DFT results

We ran transition-state theory on r²SCAN+rVV10 on the reaction C2F3O* → CF3* + CO* at a full inhibitor layer of CF3COOH (bound by CF3COOH → C2OF3* + O* + ½ H2; 3.4 per nm²) on bare W(110) slab (1.48 nm² periodic slab model) (remark: this method missed its lab check on layers' densities and losses; faster ways of decomposing weren't searched; the product can fall back, so it assumes a further step that takes 1 s; the products may lie far above their lowest places) and found that its log10(net TOF / s⁻¹) at 150 °C, without competing reactions is -13.2, its log10(net TOF / s⁻¹) at 250 °C, without competing reactions is -10.7, its log10(net TOF / s⁻¹) at 350 °C, without competing reactions is -9.0 and its log10(net TOF / s⁻¹) at 450 °C, without competing reactions is -7.7. When the reaction HfI4 → HfI3* + I* on bare Cu(111) (0.88 nm² cell, gas at 10 Pa) is calculated with transition-state theory on optB88-vdW//r²SCAN+rVV10 (remark: r2SCAN+rVV10 missed its lab check on sticking probabilities; the product can fall back, so it assumes a further step that takes 1 s), the log10(net TOF / s⁻¹) at 150 °C, without competing reactions is 0.8, the log10(net TOF / s⁻¹) at 250 °C, without competing reactions is 0.7, the log10(net TOF / s⁻¹) at 350 °C, without competing reactions is 0.6 and the log10(net TOF / s⁻¹) at 450 °C, without competing reactions is 0.4. We ran transition-state theory on rev-vdW-DF2//r²SCAN+rVV10 on the reaction MoO2(acac)2 → MoO(acac)2* + O* (MoO2(acac)2 = bis(acetylacetonato)dioxomolybdenum) at a full inhibitor layer of butanethiol (bound by BuSH → C4H9S* + ½ H2; 5.9 per nm²) on bare Mo(110) slab (at a gas pressure of 10 Pa, in a 1.54 nm² simulation cell) (remark: not checked against measurements; from a constrained structure, not a true saddle; the final products' energy is unknown; with estimated vibrations) and found that its log10(net TOF / s⁻¹) at 150 °C, without competing reactions is -66.8, its log10(net TOF / s⁻¹) at 250 °C, without competing reactions is -55.0 and its log10(net TOF / s⁻¹) at 350 °C, without competing reactions is -47.0. We ran transition-state theory on r²SCAN+rVV10 on the reaction Ru(tmm)(CO)3 → Ru(tmm)(CO)2* + CO (Ru(tmm)(CO)3 = tricarbonyl(trimethylenemethane)ruthenium) at a full inhibitor layer of hexafluoroacetylacetone (enol) (bound by Hhfac + NH2* → C5HO2F6* + NH3; 1.7 per nm²), less one molecule per cell, on amorphous Si3N4 with 4.3 NH2 and 4.3 NH per nm² (1.16 nm² cell, gas at 10 Pa) (remark: not checked against measurements; an unconfirmed saddle; its edge-sharing tetrahedra may be unusually reactive; one patch of a glass that a learned potential made; the slab has a lower form; with estimated vibrations) and found that its log10(net TOF / s⁻¹) at 150 °C, without competing reactions is -13.9, its log10(net TOF / s⁻¹) at 250 °C, without competing reactions is -11.3 and its log10(net TOF / s⁻¹) at 350 °C, without competing reactions is -9.5. When the reaction [C2H3O2]* + RuCp2 → C5H5* + [C2H3O2]Ru(C5H5)* (RuCp2 = bis(cyclopentadienyl)ruthenium) at a full inhibitor layer of acetic acid (bound by AcOH → C2H3O2* + ½ H2; 5.6 per nm²) on clean (100)-oriented TiN surface (at a gas pressure of 10 Pa, in a 1.78 nm² simulation cell) is calculated with transition-state theory on optB88-vdW//r²SCAN+rVV10 (remark: not checked against measurements; from a constrained structure, not a true saddle; the final products' energy is unknown; with estimated vibrations), the log10(net TOF / s⁻¹) at 150 °C, without competing reactions is -39.9, the log10(net TOF / s⁻¹) at 250 °C, without competing reactions is -32.2 and the log10(net TOF / s⁻¹) at 350 °C, without competing reactions is -27.0. We ran transition-state theory on rev-vdW-DF2//r²SCAN+rVV10 on the reaction O-[C5H15N2Si]* + Hf(NMe2)4 → O-Hf(NMe2)3* + [C5H15N2Si]NMe2 (Hf(NMe2)4 = tetrakis(dimethylamido)hafnium) at a full inhibitor layer of tris(dimethylamino)(methyl)silane (bound by SiMe(NMe2)3 + H* → SiC5H15N2* + C2H7N; 1.4 per nm²), less one molecule per cell, on amorphous SiO₂ film surface with an areal OH density of 4.1/nm² (at a gas pressure of 10 Pa, in a 1.45 nm² simulation cell) (remark: not checked against measurements; one patch of a glass that a learned potential made; the slab has a lower form; with estimated vibrations) and found that its log10(net TOF / s⁻¹) at 150 °C, without competing reactions is -15.7, its log10(net TOF / s⁻¹) at 250 °C, without competing reactions is -13.8 and its log10(net TOF / s⁻¹) at 350 °C, without competing reactions is -12.4. When the reaction O-H* + Mo(PhEt)2 → O-Mo(PhEt)(PhEt·H)* (Mo(PhEt)2 = bis(ethylbenzene)molybdenum) at a full inhibitor layer of acetic acid (bound by AcOH + OH* → C2H3O2* + H2O; 5.4 per nm²), less one molecule per cell, on amorphous Al₂O₃ film surface with an areal OH density of 7.2/nm² (at a gas pressure of 10 Pa, in a 1.11 nm² simulation cell) is calculated with transition-state theory on r²SCAN+rVV10 (remark: not checked against measurements; a surface atom is drawn up, over an unknown barrier; an unconfirmed saddle; one patch of a glass that a learned potential made; the product can fall back, so it assumes a further step that takes 1 s; the reference layer relaxed to a lower form; the slab has a lower form; with estimated vibrations), the log10(net TOF / s⁻¹) at 150 °C, without competing reactions is -33.8, the log10(net TOF / s⁻¹) at 250 °C, without competing reactions is -30.5 and the log10(net TOF / s⁻¹) at 350 °C, without competing reactions is -28.2. We ran transition-state theory on r²SCAN+rVV10 on the reaction O-H* + Hf(OtBu)4 → O-Hf(OtBu)3* + tBuOH (Hf(OtBu)4 = tetrakis(tert-butoxo)hafnium) at a full inhibitor layer of (dimethylamino)trimethylsilane (bound by SiMe3(NMe2) + H* → SiC3H9* + C2H7N; 2.5 per nm²), less one molecule per cell, on amorphous HfO₂ film surface with an areal OH density of 6.7/nm² (at a gas pressure of 10 Pa, in a 1.19 nm² simulation cell) (remark: not checked against measurements; crowded by its periodic images; one patch of a glass that a learned potential made; with estimated vibrations) and found that its log10(net TOF / s⁻¹) at 150 °C, without competing reactions is -10.2, its log10(net TOF / s⁻¹) at 250 °C, without competing reactions is -9.6 and its log10(net TOF / s⁻¹) at 350 °C, without competing reactions is -9.2.